DFT results

Calculations on a neutral Te atom on Si's site in H-covered Si(001)-2×1, strained by −3.0% in its plane (lateral cell area of 2.22 nm²) with r2SCAN+rVV10 yield a mean Te–host bond length ⟨d⟩ at a site in the outermost atomic layer of 2.66 Å, a mean distance from Te in the second atomic layer to its bonded host neighbours of 2.68 Å, a mean tellurium–host bond length in the third atomic layer between the dimer rows of 2.65 Å, an average Te–host bond length, fourth atomic layer, between dimer rows of 2.66 Å, an average Te–host bond length, fourth atomic layer, beneath a dimer row of 2.59 Å and an average bond length between a Te atom in the sixth atomic layer and its host neighbors of 2.62 Å.
Calculations on the reaction Te (adatom) + P (top layer) → Te (top layer) + P (adatom) (incorporation of an adatom) on clean GaP(110) (1.25 nm² cell) with r2SCAN+rVV10 yield a mean length of the Te atom's bonds to the host (as an adatom) of 2.70 Å and a mean length of the Te atom's bonds to the host (in the top layer) of 2.73 Å.